rhombohedral NaScTi2O6 (sodium scandium titanium oxide) [R3] by SevenNet-l3i5+D3(BJ) (machine-learned potential) => formation enthalpy -3.05 eV per atom